Computed values

crystal, space group, theory, remark, energy of mixing from Sc2Se2Te and Ga2Se2Te in the Immm structure [meV/atom]
Ga3ScSe4Te2, C2, HSE06, doubtful: it includes the strain energy of another functional's geometry, 56.08
GaSc3Se4Te2, C2, r²SCAN, doubtful: the cell and its end members may not have kept one structure, 47.47